Calculated properties

r2SCAN run on HfAs2 [Pnma, orthorhombic] finished: density = 9.66 g/cm3, ΔE vs. competing phases = -29 meV atom⁻¹, atomisation energy per atom = 4.88 eV per atom, DOS at the Fermi level = 0.09 per eV per atom
vdW-DF3-opt2 run on GaTbI [P-3m1, trigonal] finished: density = 6.93 g/cm3, ΔE vs. competing phases = -71 meV atom⁻¹, DOS at the Fermi level = 0.23 per eV per atom
r2SCAN+rVV10 run on CoC3N3 [Fm-3m, cubic] finished: density = 1.95 g/cm3, ΔE vs. competing phases = 311 meV atom⁻¹, atomisation energy per atom = 5.78 eV per atom
r2SCAN run on GaZnV2N [P3m1, trigonal] finished: density = 6.76 g/cm3, ΔE vs. competing phases = 70 meV atom⁻¹, atomisation energy per atom = 4.31 eV per atom, DOS at the Fermi level = 0.62 per eV per atom
r2SCAN run on Pt2Sr2H [P-6m2, hexagonal] finished: density = 7.83 g/cm3, ΔE vs. competing phases = 46 meV atom⁻¹, atomisation energy per atom = 4.26 eV per atom, DOS at the Fermi level = 0.26 per eV per atom
r2SCAN+rVV10 run on beta-V2O5 finished: density = 3.87 g/cm3, ΔE vs. competing phases = 10 meV atom⁻¹, atomisation energy per atom = 5.94 eV per atom; vs experiment: V2O5 (Pmmn): density 3.357 g/cm³; V2O5 (orthorhombic, Pmmn): cohesive energy 3802 kJ/mol (atomization energy at 0 K)
r2SCAN run on PbFCl-type SrIF finished: density = 4.66 g/cm3, ΔE vs. competing phases = -47 meV atom⁻¹, atomisation energy per atom = 4.45 eV per atom
r2SCAN run on LaFe2Ge2 [I4/mmm] finished: density = 7.18 g/cm3, ΔE vs. competing phases = 43 meV atom⁻¹, atomisation energy per atom = 4.64 eV per atom, DOS at the Fermi level = 0.55 per eV per atom